Computed values

AuAg4 (space group I4/m) by hybrid DFT (HSE06) (remark: doubtful: it includes the strain energy of another functional's geometry) -> formation enthalpy -0.04 eV per atom